DFT results

r²SCAN run on K₆O₂S (P3̄1m, no. 162) finished: electron band mass = 0.41 mₑ
optB86b-vdW run on Bi₂Sb₂S₂Te₃Se (Cm, no. 8) finished: electron band mass = 0.14 mₑ
r²SCAN+D4 run on Rb₂Ag₂ThS₄ (C2/m, no. 12) finished: electron band mass = 0.63 mₑ
PBEsol run on LiSrAs (P6₃/mmc, no. 194) finished: electron band mass = 0.40 mₑ
PBEsol+D3(BJ) run on CsKCaH4 (I4mm) finished: electron band mass = 0.72 mₑ
HSE06 run on Ca3Sn2PbSe6 (C2/m) (remark: doubtful: the gap is so narrow that the bands may be inverted) finished: electron band mass = 0.08 mₑ
HISS run on Pb2GeSSe2 (Imm2) finished: electron band mass = 0.17 mₑ
HLE16 run on Al₃GaS₃Se₃ (R3, no. 146) finished: electron band mass = 0.15 mₑ